First-principles data

Compound  Space group  Case  observed  Theory  Remark  Result
PbGe2Si5  Pmm2  at 2 GPa  -  r²SCAN  doubtful  Im(ñ) at 589 nm 0.714
Cs3SF  Pm-3m  on the lattice of Rb3SF  -  evGW@r2SCAN  -  Im(ñ) at 589 nm 0.000
MgCd3Se2Te2  Cmm2  -  -  r2SCAN0  doubtful  Im(ñ) at 589 nm 0.000
Mn3Ta5  P4/mmm  -  -  r²SCAN  doubtful  Im(ñ) at 589 nm 3.704
Ru2Si  P-62m  -  -  r²SCAN  doubtful: two programs disagree under PBEsol  Im(ñ) at 589 nm 4.062; Im(ñ) at 193 nm 1.937
tetragonal Al₂In₄Sb₃As₃  P4̄m2, #115  biaxially strained by -1.2% in the (001) plane  -  M08-HX  doubtful  Im(ñ) at 589 nm 0.000
orthorhombic MoWTi₂S₈  Pmm2, #25  -  -  rMS-RPBEl  doubtful  Im(ñ) at 589 nm 0.693
tetragonal MoW₃O₁₂  I4mm, #107  -1.2% strain applied along the [100] axis  -  HSE  doubtful  Im(ñ) at 589 nm 0.022
rhombohedral TiBi₂SrO₆  R3, #146  -  -  DD-r2SCANH  -  Im(ñ) at 589 nm 0.000
cubic GaFeRuCr  F4̄3m, #216  in the CrRuFeAl lattice  -  GGA-PBEsol  doubtful: two programs disagree under PBEsol  Im(ñ) at 589 nm 4.796
tetragonal NiPd₄Ru₄  I4/mmm, #139  -  -  GGA-PBEsol  doubtful: two programs disagree under PBEsol  Im(ñ) at 589 nm 5.827
InB3AsSb3  Amm2  -  -  TM  doubtful  Im(ñ) at 589 nm 0.483
orthorhombic Pb₄SSe₂Te  Cccm, #66  -  -  MN12-SX  doubtful  Im(ñ) at 589 nm 0.521
tetragonal PdCu₅V₂  P4̄m2, #115  -  -  GGA-PBEsol  doubtful  Im(ñ) at 589 nm 2.981
orthorhombic lead diselenide (PbSe₂)  Pbcn, #60  -  -  GGA-PBEsol  doubtful  Im(ñ) at 589 nm 1.697
cubic mercury selenide (HgSe)  I4̄3m, #217  -  -  GGA-PBEsol  doubtful: two programs disagree under PBEsol  Im(ñ) at 589 nm 0.984
orthorhombic BeHg₃S₂Se₂  Cmm2, #35  -  -  r²SCAN  doubtful: two programs disagree under PBEsol  Im(ñ) at 589 nm 0.511
β-PtTi  -  -  -  r²SCAN  -  Im(ñ) at 589 nm 1.769
TiTaCr2N4  Pmm2  at 4.5 GPa  -  GGA-PBEsol  doubtful: two programs disagree under PBEsol  Im(ñ) at 589 nm 3.145; Im(ñ) at 193 nm 1.764
tetragonal HgCd₃S₃Se  P4/mmm, #123  -  -  GGA-PBEsol  doubtful: two programs disagree under PBEsol  Im(ñ) at 589 nm 0.401
CaZn2As2  P4/nmm  on the lattice of CaCu2As2  -  r²SCAN  doubtful  Im(ñ) at 589 nm 2.926
orthorhombic AlIn₄P₄Sb  Imm2, #44  biaxially strained by -1.5% in the (001) plane  -  r²SCAN  doubtful  Im(ñ) at 589 nm 0.299
orthorhombic Bi₂BaS₄  Cmcm, #63  -  -  HSE  doubtful  Im(ñ) at 589 nm 0.115
monoclinic Sc₃SbSe₂Te₄  Pm, #6  -  -  rev-vdW-DF2  doubtful  Im(ñ) at 589 nm 2.098
cubic ScLu₃Sb₄  Pm3̄m, #221  under uniaxial strain of +3% in the [111] direction, other dimensions fixed  -  rMS-RPBEl  doubtful  Im(ñ) at 589 nm 2.176
monoclinic In₃PAsSb  Pm, #6  under uniaxial strain of -3.6% in the [100] direction, other dimensions fixed  -  SOGGA  doubtful  Im(ñ) at 589 nm 1.396
hexagonal Mo₄GeC₂P  P6̄m2, #187  -  -  r²SCAN  doubtful: two programs disagree under PBEsol  Im(ñ) at 589 nm 3.589
tetragonal MnCd₃S₃Se  P4/mmm, #123  -  -  GGA-PBEsol  not the ground state; doubtful  Im(ñ) at 589 nm 0.499
monoclinic PtZrHfS₃Se₃  Cm, #8  -  -  TASK  doubtful  Im(ñ) at 589 nm 0.882
4H-germanium  P6₃/mmc, #194  [112̄0]–[11̄00] shear strain: +4.5%  unstrained Ge (Fd-3m): refractive index 4 (rounded)  GGA-PBEsol  -  Im(ñ) at 589 nm 1.934; n(193 nm) 0.796; Im(ñ) at 193 nm 2.561
Tl2GeClBr3  Immm  -  -  r²SCAN  doubtful  Im(ñ) at 589 nm 0.215; n(193 nm) 1.349
orthorhombic GaIn₅As₃Sb₃  Pmm2, #25  biaxially strained by +1.5% in the (100) plane  -  r²SCAN  doubtful  Im(ñ) at 589 nm 1.331